First-principles data

According to ωB97X-D3(BJ), the homogeneous gas-phase protolytic reaction between Ti(NH2)I3 and NH3 producing Ti(NH2)2I2 and HI has a Ti-I distance (reacting bond in the first reactant) of 2.53 Å, a Ti-I Mayer bond order (reacting bond in the first reactant) of 1.20, a Hirshfeld charge on the Ti in the first reactant of 0.29 e, a H-N distance (reacting bond in the second reactant) of 1.01 Å and a H-N Mayer bond order (reacting bond in the second reactant) of 1.00.